Calculated properties

Crystal  Space group  Case  Theory  Remark  Result
aqueous cleavage of the Si-O bond of Si(OH)2-O in the ring Si(OH)2O(SiH2O) (a cluster model of strained SiO2) by water  -  associative mechanism, in pure water, 3 extra water molecules treated explicitly  PBE0-D3(BJ)/SMD//B3LYP-D4  this method missed its lab check  relative Gibbs energy of the pre-reactive complex (25 °C, separated reactants as zero) 2.5 kJ/mol; ΔG of TS1 for Si-O bond formation at 25 °C with respect to the separate reactants 21.6 kJ/mol; ΔG(INT1, adduct) at 25 °C relative to separated reactants 2.6 kJ/mol; ΔG(IM2) relative to isolated reactants (adduct, T = 25 °C) 14.4 kJ/mol; free energy at 25 °C of the third activated complex (cleavage of the Si-O bond) with the separated reactants taken as zero 26.9 kJ/mol; relative Gibbs energy of the post-reaction complex (25 °C, separated reactants as zero) -88.6 kJ/mol
Pd2Si  P-62m  -  r2SCAN + Boltzmann transport  this method missed its lab check; the phonons aren't converged  EMFP at 295 K, ∥ a (ρλ product / phonon-limited resistivity) 8.91 nm; electron mean free path in the c direction at 295 K, as the ρλ product over the electron-phonon resistivity 7.87 nm; current-weighted electron mean free path along the a axis at 295 K 9.36 nm; λe along c (current-weighted, T = 295 K) 8.59 nm
gas-phase dissociation ZrCpCl3⁻ → ZrCpCl2 + Cl⁻  -  -  ωB97M-V//ωB97X-D3(BJ)  not checked against measurements  E_diss at 0 K 2.28 eV
WSi2  No. 139  vacancy-mediated migration of Ni, substitutional on the Si site, paired with V_Si  RPBE on r2SCAN geometries  the same calculation in r2SCAN missed its lab check; may not be converged with the cell's size; a lower, disordered structure isn't counted  activation energy for diffusion with a frozen-in vacancy concentration 0.85 eV
copper (111) (clean starting surface, added hydrogen coverage 13.7 nm⁻²)  -  recoil ejection of Cu from the surface, kick along the outward normal to the Cu atom, which has 9 Cu-Cu and 3 Cu-H bonds to the surface and lies 0.79 Å below the highest atom, 0.66 nm² cell at 0 K  r2SCAN molecular dynamics  not checked against measurements  estimated final outward KE of ejected Cu following a recoil of 5.653 eV 0.16 eV; estimated final outward KE of ejected Cu following a recoil of 7.633 eV 2.24 eV
bare AlN(10-10)  -  etch step *AlCl2 + Cl2(g) → *AlCl2-Cl + Cl (on 1 Al and 1 N) (Cl2 splitting its Cl-Cl bond; once the site has reacted with 2 Cl2), 0.93 nm² cell  r2SCAN+rVV10  not checked against measurements; other bonds change too; the product is barely a minimum; the product isn't quite the equation's  reaction energy with the separated reactants as the zero of energy -3.19 eV
gaseous SnF3(OH)  -  name: trifluoro(hydroxo)tin  CCSD(T)//ωB97X-D3(BJ)  not checked against measurements  ionization energy without geometry relaxation 13.27 eV; adiabatic ionisation potential (AIP) 12.20 eV; E(neutral) − E(anion) with both at the neutral equilibrium geometry 1.04 eV; adiabatic electron affinity (EA_a) 1.97 eV; vertical detachment energy (VDE) of the anion 3.71 eV
amorphous HfO2 with 6.7 OH per nm²  -  (1-ethyl-1,4-cyclohexadiene)(ethylbenzene)ruthenium adsorbed, 1.19 nm² cell  transition-state theory on HSE06-D3(BJ)//r2SCAN+rVV10  not checked against measurements; crowded by its periodic images; one patch of a glass that a learned potential made  Arrhenius parameter Ea of molecular desorption at 250 °C 1.52 eV; base-10 logarithm of the rate constant for desorption of the intact molecule in s⁻¹ at 150 °C 0.7; base-10 logarithm of the rate constant for desorption of the intact molecule in s⁻¹ at 250 °C 4.2; base-10 logarithm of the rate constant for desorption of the intact molecule in s⁻¹ at 350 °C 6.5; base-10 logarithm of the rate constant for desorption of the intact molecule in s⁻¹ at 450 °C 8.2
gas-phase dissociative electron attachment e⁻ + InHMeCl → InMeCl + H⁻  -  -  CCSD(T)//ωB97X-D3(BJ)  not checked against measurements  thermochemical onset at 0 K 2.18 eV
gaseous PH2(OSiMe3)⁻  -  doublet, anion of: (trimethylsiloxy)phosphine  ωB97X-D3(BJ)  the ion is at best metastable  distance between the central P atom and a coordinating H atom 1.419 Å; distance between P and O 2.401 Å; θ(H–P–H) 94 deg; smallest angle between P–H and P–O bonds at the same P atom 81 deg; largest hydrogen–phosphorus–oxygen bond angle 83 deg
the reaction HCOOH* → HCOO* + H* on Rh(111) precovered with 6.0 Cl per nm²  -  1.01 nm² cell  rev-vdW-DF2  -  d(O–H) at the transition state for the bond being cleaved 1.95 Å; ν‡ (magnitude of the imaginary frequency, fixed slab) 282 cm⁻¹; Bader charge on the adsorbate in the transition state (net) -0.52 e; zero-point energy contribution to the forward activation barrier -0.18 eV
dissociative attachment of a free electron to HSCH2CH2SH (gas phase, products HSCH2CH2S⁻ and H)  -  parent molecule: 1,2-ethanedithiol  PBE0-D3(BJ)//ωB97X-D3(BJ)  not checked against measurements  thermochemical onset at 0 K 1.30 eV
wurtzite AlN with Ga on 16.7% of the cation sites  -  stress-free, one quasi-random Al40Ga8N48 cell  HSE06  the same calculation in r2SCAN+rVV10 missed its lab check  high-frequency dielectric constant perpendicular to the c axis 4.28; εzz^∞ (z ∥ c) 4.44
gaseous SiH3O⁺  -  rearranged, cation of: siloxy radical  ωB97M-V//ωB97X-D3(BJ)  -  lowest-energy spin multiplicity 1
Ge(110):H  -  reaction SnH4(g) + H* → SnH3* + H2(g) (exchange with a surface group; the two bonds swap partners) at a surface Ge atom, 1.36 nm² supercell  r2SCAN+rVV10  -  difference in zero-point energy between the transition state and the adsorbed state -0.06 eV; ΔE_ZPE of the TS with respect to the separated reactants -0.04 eV; ΔZPE_ads before reaction 0.03 eV
SiH3(NMe2) adsorbed on fluorinated rutile SnO2(110), with 4.7 terminal F and 4.7 bridging F per nm²  -  molecular adsorbate, areal density 0.78 nm⁻²  r2SCAN+rVV10  the gap nearly closes, so it's sensitive to the cell and method; at best metastable, as a reacted form is lower in r2SCAN+rVV10  Bader net charge on the adsorbed molecule or its fragments 0.71 e; E_vac(after adsorption) − E_vac(before adsorption) -2.34 eV; adsorbate spin magnetic moment from Hirshfeld partitioning (absolute value) 0.70 μ_B
free-standing (01-12)-cut membrane of corundum-structured Ga2O3 (R-3c) comprising 8 cationic layers  -  reference cell for hkl: 5.0 × 5.0 × 13.4 Å, adsorbate loading per face: 1 H2O per 27 Å²  r2SCAN on r2SCAN+rVV10 geometries  not checked against measurements  energy relative to the bulk β (C2/m) phase and free H2O at 0 K 167.5 meV per cation; energy of the crystal that it was cut from relative to the bulk β (C2/m) phase 28.6 meV per cation
acid hydrolysis of the Si–N bond in the SiCN cluster model Si(CH3)3-NHSiH3 by aqueous H3O⁺  -  explicit solvation by 3 further H2O, 1 mol dm⁻³ etchant, by an associative mechanism  ωB97M-V/SMD//B3LYP-D4  this method missed its lab check; ωB97M-V's Si-N barriers are far below those from measured etch rates  gas-phase electronic component of the free-energy barrier at 25 °C -57.3 kJ/mol; continuum solvation correction ΔΔG_solv to the free-energy barrier at 25 °C 20.0 kJ/mol; ZPE correction to the activation free energy at 25 °C 16.4 kJ/mol; thermal enthalpy term ΔH‡_therm of the Gibbs energy of activation at 25 °C -0.8 kJ/mol; entropic contribution (−TΔS‡) to the Gibbs free energy of activation at 25 °C 54.2 kJ/mol
the gas-phase dissociative electron attachment e⁻ + CF3CH2I → CF3CH2⁻ + I  -  parent molecule: 1,1,1-trifluoro-2-iodoethane  CCSD(T)//ωB97X-D3(BJ)  not checked against measurements  thermochemical onset at 0 K 0.87 eV
Br⁺ fragment ion production via e⁻ + RhBr(CO)3 → Rh(CO)3 + Br⁺ + 2e⁻ in the gas phase  -  -  r2SCAN-D4//ωB97X-D3(BJ)  not checked against measurements  thermochemical onset at 0 K 15.03 eV
gaseous triplet Cu(C2H5)ClI  -  -  ωB97X-D3(BJ)  a species has a lower, rearranged form; a species is a high-lying triplet, not what would really form  total dipole moment 4.94 D
splitting of surface-bound SiH3CH3 into surface-bound CH3 and SiH3 on the Si-terminated (210) face of TiSi (b shortest, a longest)  -  -  rev-vdW-DF2  this method missed its lab check  activation barrier relative to the adsorbed reactant 1.14 eV; transition-state energy relative to the gas-phase reactant -0.03 eV
gas-phase dissociative electron attachment e⁻ + InCl2(NMe3) → InCl2⁻ + NMe3  -  -  r2SCAN-D4//ωB97X-D3(BJ)  not checked against measurements  thermochemical onset at 0 K -2.05 eV
α-cristobalite SiO2(101) slab terminated by 4.9 single Si–OH groups per nm² of surface  -  etch step (*O)3Si(CH3) + HCl(g) → (*O)3SiCl + CH4(g) (HCl replacing CH3), cell area 1.63 nm²  HSE06-D3(BJ)//r2SCAN+rVV10 with a ωB97M-V cluster correction  r2SCAN+rVV10 missed its lab check on barriers  Ea (from the adsorbed state) 2.13 eV; energy of the transition state with respect to the infinitely separated reactants 1.73 eV; E(TS) − E(adsorbed products) 2.73 eV
ScAl  No. 221  Cl interstitial, lowest-energy site, Cl coordinated by 2 Al and 4 Sc, relative to gas-phase Cl2  r2SCAN  not checked against measurements  solution energy E_sol excluding zero-point energy 0.85 eV; solution energy E_sol including zero-point energy 0.89 eV
α-AlF3(01-12), 5c site  -  reaction AlCl2* + F* + SiCl4(g) → AlCl3* + SiFCl3(g) at a top Al atom (originally bonded to 5 F), 1.92 nm² supercell  rev-vdW-DF2//r2SCAN+rVV10  not checked against measurements; a state may be metastable  ligand-uptake reaction energy 0.92 eV
gaseous GeMeI3  -  name: triiodo(methyl)germane  binary-encounter-Bethe (BEB) theory on Hartree-Fock orbitals with an ωB97M-V threshold  not checked against measurements  electron-impact TICS at 70 eV 20.8 Å²; electron-impact TICS at 100 eV 19.1 Å²; electron-impact TICS at 200 eV 14.0 Å²; electron-impact TICS at 500 eV 7.68 Å²; electron-impact TICS at 1000 eV 4.53 Å²
TaN  P-6m2  WC-type structure, in tension along [10-11], other stresses relaxed  r2SCAN  -  length of the most stretched Ta–N bond at 11.7% tensile strain 2.584 Å; length of the most stretched Ta–N bond at 12.5% tensile strain 2.618 Å; length of the most stretched Ta–N bond at 13.8% tensile strain 2.677 Å; length of the most stretched Ta–N bond at 15% tensile strain 2.732 Å
α-Al2O3  No. 167  H interstitial complexed with Mg at the Al position, charge +1, spin 1/2, about C1 symmetry, nucleus: O with 4 Al at 1.87 to 2.03 Å, 2.46 Å from the atom with the most spin  r2SCAN on HSE06 geometries  this charge is never the stable one; in a test radical the isotropic part was over 25% off the all-electron value  ¹⁷O hyperfine coupling (Axx + Ayy + Azz)/3 -24.9 MHz; electron–nuclear dipolar coupling constant T for ¹⁷O (A∥ = A_iso + 2T) -25.5 MHz
the reaction RuH2(PF3)* → RuH2* + PF3* on Al-terminated RuAl(100)  -  -  r2SCAN+rVV10//rev-vdW-DF2  the same calculation in rev-vdW-DF2 missed its lab check  activation barrier relative to the adsorbed reactant 1.94 eV
gaseous Nb(NH2)4  -  name: tetraamidoniobium  PBE0-D3(BJ)//ωB97X-D3(BJ)  not checked against measurements  ionization energy without geometry relaxation 6.30 eV; adiabatic ionisation potential (AIP) 5.61 eV
chlorine at the Σ9 (114)[1-10] symmetric tilt grain boundary in fcc iridium  -  replacing iridium 2.5 Å from the grain-boundary plane, one solute atom for every 1.25 nm²  r2SCAN  this method missed its lab check  E_seg vs. substitutional solute in bulk Ir (E_seg < 0: segregation favored) -1.79 eV